Simulation summary

Calculations on polar orthorhombic (Pca21) HfO2 with Ce on 6.25% of the cation sites ((001) epitaxial film, biaxial strain of +1%, alloy modelled by one Hf30Ce2O64 SQS, spatially uniform switching via a tetragonal structure) with LDA (remark: not checked against measurements; the tetragonal structure is distorted) yield an E_reversed − E_initial (dopants fixed in place) of 3.1 meV per formula unit and a c-axis spontaneous polarization, half the polarization change on switching of 51.2 μC/cm².
Calculations on the B-O bond-breaking reaction of water with the borosilicate glass model B(OH)2-OSi(OH)3 in aqueous solution (alt. to lowest path found, associative mechanism, pure H₂O, 4 additional explicit H₂O) with r2SCAN-D4/SMD//B3LYP-D4 (remark: this method missed its lab check) yield a ΔG‡(25 °C, largest rise from reactants or any earlier minimum) of 44.4 kJ mol⁻¹.
With r2SCAN+rVV10, we obtain for the reaction 1/2 I2(g) → I(surface) on I adsorbed on clean Ge(100)-p(2×2) with tilted dimers, 1.6 atoms/nm² (cell area 1.28 nm²) (remark: this method missed its lab check on metals) an integral reaction energy at this coverage, averaged from zero coverage of -1.69 eV.
Calculations on a normal Si–Si bond in the vicinity of the Si0.75Ge0.25(001)/SiO2 interface (Si0.75Ge0.25 at the in-plane lattice constant of Si) (1.5 Å into the Si0.75Ge0.25 from interface 1, total charge 0, reaction: Si-Si + H2O → Si-OH + H-Si) with HSE06 (remark: one path at one site in one model; a route with other bond changes is lower; more than one step, with one saddle converged; HSE06 and r2SCAN have different tops; not checked against measurements) yield a forward activation energy of 2.88 eV and an Ea,rev of 2.82 eV.